DFT results

| compound | case | method | remark | infrared intensity (per cell, field normal to the surface) [km/mol] |
|---|---|---|---|---|
| otherwise H-terminated Si(110) | band of the Ge-H stretch of GeH3 bonded to Si (one mode per cell) at the reacting site after the step GeH4(g) → GeH3* + H* (at two bonded surface atoms (bare Si and bare Si)), cell covering 1.3 square nanometres | GGA-PBEsol | not checked against measurements; the product may have lower forms | 0.1 |
| α-cristobalite SiO2(101) with 4.9 single silanols per nm² | band of the antisymmetric deformation of CH3 bonded to N (mixed with the umbrella of CH3 bonded to N; 8 modes per cell) at the reacting site after the step O-H* + SiMe2(NMe2)2 → O-SiMe(NMe2)2* + CH4, 1.6 nm² cell | rev-vdW-DF2 | not checked against measurements; the product may have lower forms | 19 |
| β-Si₃N₄(0001) with NH₂ and NH coverages of 6.0 and 6.0 nm⁻² | band of the Si-Cl stretch of Cl bonded to Si (mixed with the torsion of NH2 bonded to Si; skeletal bend at Si bonded to two C, Cl and N; one mode per cell) at the reacting site after the step N-H* + SiMe3Cl → N-SiMe2Cl* + CH4, cell covering 1.5 square nanometres | HSE06-D3(BJ) | not checked against measurements; the product may have lower forms; less sure, as it couples to atoms that were held | 1.7 |
| H-terminated Ge(100)-(2×1) (one H per dimer atom) | band of the twist of CH2 bonded to C and N (3 modes per cell) at the reacting site after the step Ge-H* + Hf(NEtMe)4 → Ge-Hf(NEtMe)3* + HNEtMe, cell covering 1.3 square nanometres | r²SCAN+rVV10 | not checked against measurements; this method's intensities are noisy on Si and Ge, and weak ones by twofold or more; the product may have lower forms | 3.3 |
| bare α-Al₂O₃(0001) slab | band of the antisymmetric deformation of CH3 bonded to Si (mixed with the antisymmetric deformation of CH3 bonded to N; 6 modes per cell) at the reacting site after the step SiMe3(NMe2) → SiMe3* + NMe2*, cell covering 1.4 square nanometres | rev-vdW-DF2 | not checked against measurements; the product may have lower forms | 11 |